First-principles data

| Formula | Space group | Case | Theory | Result |
|---|---|---|---|---|
| Co2CrIn | Fm-3m | - | r2SCAN meta-GGA | shear modulus G 69 GPa; E-modulus 176 GPa |
| malayaite (CaSnSiO$_{5}$) | - | (100)-oriented surface | r2SCAN meta-GGA | ionisation energy 6.7 eV |
| rhombohedral NiSi$_{64}$ | R$\bar{3}$m | - | r2SCAN meta-GGA | density 2.38 g/cm³; energy above the lowest-energy combination of other phases 28 meV atom⁻¹; cohesive energy of the solid 4.66 eV atom⁻¹ |
| MgHgB4C16N16 | P-3m1 | - | HSE06+D3 | magnetization M 0.0 μ_B/atom |